Simulation summary

an isolated pair of neutral H and Li atoms, lowest electronic state found, relative to the separate atoms by scalar-relativistic r2SCAN (remark: not checked against measurements) → V(r = 0.25 Å) 65.06 eV, V(r = 0.3 Å) 47.70 eV, V(r = 0.35 Å) 36.58 eV, V(r = 0.4 Å) 28.90 eV, V(r = 0.45 Å) 23.19 eV, V(r = 0.5 Å) 18.61 eV
neutral As atom interacting with a neutral Tl atom in vacuum, lowest electronic state found, relative to the separated-atom limit by scalar-relativistic LDA (remark: not checked against measurements; lacks spin-orbit coupling, which matters here) → V(r = 1.8 Å) 3.442 eV, V(r = 2 Å) -0.147 eV, V(r = 2.2 Å) -1.546 eV, V(r = 2.4 Å) -2.160 eV
an isolated pair of neutral Br and Rh atoms, lowest electronic state found, relative to the separate atoms by scalar-relativistic r2SCAN (remark: not checked against measurements) → V(r = 0.3 Å) 9667.4 eV, V(r = 0.45 Å) 3266.2 eV, V(r = 0.5 Å) 2322.7 eV, V(r = 0.6 Å) 1263.8 eV, V(r = 0.7 Å) 748.4 eV, V(r = 0.8 Å) 462.6 eV
neutral Be atom interacting with a neutral Co atom in vacuum, lowest electronic state found, relative to the separated-atom limit by scalar-relativistic ωB97M-V (remark: not checked against measurements) → V(r = 0.35 Å) 624.3 eV, V(r = 0.4 Å) 442.2 eV, V(r = 0.45 Å) 323.3 eV, V(r = 0.5 Å) 240.7 eV, V(r = 0.6 Å) 134.9 eV, V(r = 0.7 Å) 75.65 eV
neutral F atom interacting with a neutral Na atom in vacuum, lowest electronic state found, relative to the separated-atom limit by scalar-relativistic CCSD(T) (remark: not checked against measurements) → V(r = 0.9 Å) 41.73 eV, V(r = 1 Å) 27.41 eV, V(r = 1.1 Å) 16.19 eV, V(r = 1.2 Å) 7.963 eV, V(r = 1.3 Å) 2.654 eV, V(r = 1.4 Å) -0.636 eV
neutral Ne atom interacting with a neutral Rh atom in vacuum, lowest electronic state found, relative to the separated-atom limit by scalar-relativistic LDA (remark: not checked against measurements) → V(r = 0.2 Å) 8418.0 eV, V(r = 0.25 Å) 5188.3 eV, V(r = 0.3 Å) 3375.6 eV, V(r = 0.35 Å) 2313.0 eV, V(r = 0.4 Å) 1654.4 eV, V(r = 0.45 Å) 1211.2 eV
neutral Cu atom interacting with a neutral Zr atom in vacuum, lowest electronic state found, relative to the separated-atom limit by scalar-relativistic Hartree-Fock (remark: not checked against measurements) → V(r = 0.25 Å) 11721.8 eV, V(r = 0.3 Å) 7534.0 eV, V(r = 0.35 Å) 5045.2 eV, V(r = 0.4 Å) 3521.8 eV, V(r = 0.45 Å) 2506.1 eV, V(r = 0.5 Å) 1830.4 eV
an isolated pair of neutral Na and Nb atoms, lowest electronic state found, relative to the separate atoms by scalar-relativistic CCSD(T) (remark: not checked against measurements) → V(r = 0.25 Å) 5301.7 eV, V(r = 0.3 Å) 3452.6 eV, V(r = 0.35 Å) 2358.8 eV, V(r = 0.4 Å) 1682.9 eV, V(r = 0.45 Å) 1240.0 eV, V(r = 0.5 Å) 924.2 eV
neutral Li atom interacting with a neutral Rh atom in vacuum, lowest electronic state found, relative to the separated-atom limit by scalar-relativistic LDA (remark: not checked against measurements) → V(r = 0.8 Å) 56.71 eV, V(r = 0.9 Å) 33.14 eV, V(r = 1 Å) 18.89 eV, V(r = 1.1 Å) 10.39 eV, V(r = 1.2 Å) 5.403 eV, V(r = 1.3 Å) 2.513 eV
neutral Kr atom interacting with a neutral Ir atom in vacuum, lowest electronic state found, relative to the separated-atom limit by scalar-relativistic PBE0 (remark: not checked against measurements; lacks spin-orbit coupling, which matters here) → V(r = 1.1 Å) 142.6 eV, V(r = 1.2 Å) 90.54 eV, V(r = 1.3 Å) 57.94 eV, V(r = 1.4 Å) 37.20 eV, V(r = 1.5 Å) 23.84 eV, V(r = 1.6 Å) 15.23 eV
neutral W atom interacting with a neutral Tl atom in vacuum, lowest electronic state found, relative to the separated-atom limit by scalar-relativistic ωB97M-V (remark: not checked against measurements) → V(r = 1 Å) 339.1 eV, V(r = 1.1 Å) 216.1 eV
an isolated pair of neutral La and Bi atoms, lowest electronic state found, relative to the separate atoms by scalar-relativistic MP2 (remark: not checked against measurements) → V(r = 0.45 Å) 6868.9 eV, V(r = 0.5 Å) 4995.9 eV, V(r = 0.6 Å) 2748.8 eV, V(r = 0.7 Å) 1595.9 eV, V(r = 0.8 Å) 982.3 eV, V(r = 0.9 Å) 619.8 eV
neutral B atom interacting with a neutral I atom in vacuum, lowest electronic state found, relative to the separated-atom limit by scalar-relativistic r2SCAN (remark: not checked against measurements; the basis may hold a barely bound electron too tightly) → V(r = 0.15 Å) 8751.3 eV
an isolated pair of neutral N and Xe atoms, lowest electronic state found, relative to the separate atoms by scalar-relativistic CCSD(T) (remark: not checked against measurements) → V(r = 1.8 Å) 3.019 eV, V(r = 2 Å) 2.358 eV, V(r = 2.2 Å) 1.651 eV, V(r = 2.4 Å) 0.926 eV, V(r = 2.6 Å) 0.496 eV, V(r = 2.8 Å) 0.252 eV
neutral Sb atom interacting with a neutral Ba atom in vacuum, lowest electronic state found, relative to the separated-atom limit by scalar-relativistic ωB97M-V (remark: not checked against measurements) → V(r = 0.35 Å) 10141.6 eV, V(r = 0.4 Å) 7089.1 eV, V(r = 0.45 Å) 5082.1 eV, V(r = 0.5 Å) 3737.7 eV, V(r = 0.6 Å) 2069.4 eV, V(r = 0.7 Å) 1239.3 eV
an isolated pair of neutral Ar and Fe atoms, lowest electronic state found, relative to the separate atoms by scalar-relativistic ωB97M-V (remark: not checked against measurements) → V(r = 1.8 Å) 3.254 eV, V(r = 2 Å) 1.699 eV, V(r = 2.2 Å) 1.017 eV, V(r = 2.4 Å) 0.671 eV, V(r = 2.6 Å) 0.431 eV, V(r = 2.8 Å) 0.265 eV
an isolated pair of neutral C and K atoms, lowest electronic state found, relative to the separate atoms by scalar-relativistic Hartree-Fock (remark: not checked against measurements) → V(r = 0.1 Å) 8568.2 eV, V(r = 0.125 Å) 6033.6 eV, V(r = 0.15 Å) 4473.7 eV, V(r = 0.2 Å) 2690.9 eV, V(r = 0.25 Å) 1720.8 eV, V(r = 0.3 Å) 1147.0 eV
neutral Ga atom interacting with a neutral Se atom in vacuum, lowest electronic state found, relative to the separated-atom limit by scalar-relativistic r2SCAN (remark: not checked against measurements) → V(r = 2 Å) -3.148 eV
an isolated pair of neutral Ti and Cd atoms, lowest electronic state found, relative to the separate atoms by scalar-relativistic LDA (remark: not checked against measurements; the basis may hold a barely bound electron too tightly) → V(r = 0.25 Å) 10787.7 eV
neutral Ba atom interacting with a neutral Pb atom in vacuum, lowest electronic state found, relative to the separated-atom limit by scalar-relativistic LDA (remark: not checked against measurements) → V(r = 0.4 Å) 9501.4 eV, V(r = 0.45 Å) 6687.3 eV, V(r = 0.5 Å) 4862.4 eV, V(r = 0.6 Å) 2693.9 eV, V(r = 0.7 Å) 1566.5 eV, V(r = 0.8 Å) 960.7 eV
neutral Sc atom interacting with a neutral Cu atom in vacuum, lowest electronic state found, relative to the separated-atom limit by scalar-relativistic MP2 (remark: not checked against measurements; less sure, as one determinant describes the pair poorly) → V(r = 1.5 Å) 6.525 eV
an isolated pair of neutral P and In atoms, lowest electronic state found, relative to the separate atoms by scalar-relativistic LDA (remark: not checked against measurements) → V(r = 0.6 Å) 787.8 eV, V(r = 0.7 Å) 481.3 eV, V(r = 0.8 Å) 288.7 eV, V(r = 0.9 Å) 174.8 eV, V(r = 1 Å) 108.6 eV, V(r = 1.1 Å) 69.14 eV
neutral Ge atom interacting with a neutral Ir atom in vacuum, lowest electronic state found, relative to the separated-atom limit by scalar-relativistic ωB97M-V (remark: not checked against measurements; lacks spin-orbit coupling, which matters here) → V(r = 1 Å) 187.3 eV, V(r = 1.1 Å) 117.1 eV, V(r = 1.2 Å) 72.24 eV, V(r = 1.3 Å) 43.86 eV, V(r = 1.4 Å) 25.74 eV, V(r = 1.5 Å) 14.16 eV
neutral Y atom interacting with a neutral Tc atom in vacuum, lowest electronic state found, relative to the separated-atom limit by scalar-relativistic Hartree-Fock (remark: not checked against measurements) → V(r = 1.3 Å) 46.81 eV, V(r = 1.4 Å) 29.65 eV, V(r = 1.5 Å) 18.98 eV, V(r = 1.6 Å) 12.13 eV, V(r = 1.8 Å) 5.341 eV, V(r = 2 Å) 2.583 eV
an isolated pair of neutral Ga and Pd atoms, lowest electronic state found, relative to the separate atoms by scalar-relativistic ωB97M-V (remark: not checked against measurements) → V(r = 0.3 Å) 8910.8 eV, V(r = 0.35 Å) 5962.0 eV, V(r = 0.4 Å) 4148.5 eV, V(r = 0.45 Å) 2997.5 eV, V(r = 0.5 Å) 2152.3 eV, V(r = 0.6 Å) 1130.8 eV
neutral N atom interacting with a neutral Br atom in vacuum, lowest electronic state found, relative to the separated-atom limit by scalar-relativistic CCSD(T) (remark: not checked against measurements) → V(r = 1.1 Å) 21.02 eV, V(r = 1.2 Å) 10.67 eV, V(r = 1.3 Å) 4.641 eV, V(r = 1.4 Å) 1.204 eV, V(r = 1.5 Å) -0.680 eV, V(r = 1.6 Å) -1.636 eV
neutral Mg atom interacting with a neutral Lu atom in vacuum, lowest electronic state found, relative to the separated-atom limit by scalar-relativistic r2SCAN (remark: not checked against measurements) → V(r = 0.6 Å) 672.1 eV, V(r = 0.7 Å) 388.5 eV, V(r = 0.8 Å) 239.5 eV, V(r = 0.9 Å) 156.1 eV, V(r = 1 Å) 104.6 eV, V(r = 1.1 Å) 70.91 eV
neutral H atom interacting with a neutral V atom in vacuum, lowest electronic state found, relative to the separated-atom limit by scalar-relativistic r2SCAN (remark: not checked against measurements) → V(r = 0.05 Å) 4680.3 eV, V(r = 0.07 Å) 2980.5 eV, V(r = 0.1 Å) 1775.2 eV, V(r = 0.125 Å) 1257.8 eV, V(r = 0.15 Å) 939.5 eV, V(r = 0.2 Å) 577.8 eV
neutral In atom interacting with a neutral Lu atom in vacuum, lowest electronic state found, relative to the separated-atom limit by scalar-relativistic r2SCAN (remark: not checked against measurements) → V(r = 2.6 Å) -1.335 eV
neutral Ti atom interacting with a neutral Ag atom in vacuum, lowest electronic state found, relative to the separated-atom limit by scalar-relativistic CCSD(T) (remark: not checked against measurements) → V(r = 2.4 Å) -0.973 eV
neutral Be atom interacting with a neutral Lu atom in vacuum, lowest electronic state found, relative to the separated-atom limit by scalar-relativistic r2SCAN (remark: not checked against measurements) → V(r = 0.15 Å) 8512.9 eV, V(r = 0.2 Å) 4702.7 eV, V(r = 0.25 Å) 2841.5 eV, V(r = 0.3 Å) 1844.7 eV, V(r = 0.35 Å) 1255.0 eV, V(r = 0.4 Å) 877.2 eV
an isolated pair of neutral Ta and Ir atoms, lowest electronic state found, relative to the separate atoms by scalar-relativistic PBE0 (remark: not checked against measurements; lacks spin-orbit coupling, which matters here) → V(r = 1.1 Å) 165.2 eV, V(r = 1.2 Å) 98.53 eV, V(r = 1.3 Å) 57.69 eV, V(r = 1.4 Å) 32.31 eV, V(r = 1.5 Å) 16.59 eV, V(r = 1.6 Å) 6.946 eV